Simulation summary

Crystal	Theory	Specific resistance AR [fΩ m²]
Σ5(310) grain boundary in Cu (structure 2) with O at interstitial site 1	r²SCAN (CP2K, on a learned potential's structure, mesh ang: 28, transmission mesh ang: 130)	0.78